Computed values

With r2SCAN, we obtain for a melt-quenched TiN interlayer about 15 Å thick between bcc Mo(110) electrodes (the lowest in energy of 3 small samples, listed from the bottom up, close-packed rows parallel) (remark: this method missed its lab check; a learned potential made the glass) an unrelaxed work of separation at the weakest rigid cut of 4.50 J m⁻², a relaxed work of separation at the weakest rigid cut of 3.47 J m⁻², an unrelaxed work of separation of the lower Mo/TiN interface of 4.59 J m⁻² and an unrelaxed Wad, TiN/upper Mo of 5.84 J m⁻².
Calculations on cleavage on the (311) plane of CaF2 (space group Fm-3m) (fluorite-type structure, a corrugated cut whose sides interlock by 0.82 Å, with F outermost on both sides) with r2SCAN (remark: not checked against measurements; this cut was chosen for its relaxed work, and a flat one may break fewer bonds) yield an ideal work of separation W_sep to create two unrelaxed surfaces of 2.15 J m⁻², a peak tensile stress in unrelaxed cleavage of 14.8 GPa, a critical opening δc at peak cohesive stress of 0.53 Å and an unrelaxed cleavage energy per broken bond of 0.22 eV.